Within r2SCAN+rVV10, wurtzite GaN co-doped with Sr (4.17% of cation sites) and Ge (4.17% of cation sites) (fully relaxed, single Ga$_{44}$Sr$_{2}$Ge$_{2}$N$_{48}$ SQS) is found to have an effective coordination number of N of 3.8 and an average bond length of N of 1.946 angstrom.
Within PBEsol on HSE06 geometries, O at the N position complexed with Li at the Al position (ON–LiAl) in wurtzite aluminium nitride (No. 186) (charge +1, spin 1, about Cs symmetry, nucleus: Al with 4 N at 1.87 to 1.89 Å, 1.89 Å from the atom with the most spin, mean of 2 alike, the lower in isotropic coupling's size of 2 such) is found to have a quadrupole coupling constant C$_{Q}$(²⁷Al) of 2.78 MHz and a net spin within the atom's Voronoi cell of 0.002 electrons.